Simulation summary

formula, space group, method, average DOS within approximately ±0.4 eV of the Fermi level [states/eV per atom]
LaRh6Si3Sb, P-6m2, r²SCAN, 0.395